DFT results

[DFT-r2SCAN] Ca2HfS4 in Pbam: electron DOS mass mde = 0.98 m_0, effective density of states in the conduction band at 300 K = 2.5e+19 cm⁻³, CB1–CB2 separation = 0.00 eV, mh* = 0.99 m_0, density of states effective mass of holes = 1.0 m_0, hole effective density of states (Nv) at 300 K = 2.5e+19 cm⁻³
[DFT-r2SCAN] LiCe3S6 in Cmc21: E_above_hull = 26 meV per atom, cohesive energy Ec = 5.18 eV per atom, ρ = 4.32 g/cm^3
[r2SCAN+U] Mn3SiO4F2 in Pnma: 3d-projected electron count per Mn site in the occupied bands = 5.2, occupied Mn 3d band center relative to the valence band maximum = -2.29 eV, 3p-projected electron count per Si site in the occupied bands = 0.9, occupied Si 3p band center relative to the valence band maximum = -5.61 eV, 2p-projected electron count per O site in the occupied bands = 5.2, occupied O 2p band center relative to the valence band maximum = -4.16 eV
[r2SCAN+U] Ba3NiTa2O9 in P-3m1: in-plane electron effective mass m*ab = 1.0 m_0, electron effective mass along [001] = 2.0 m_0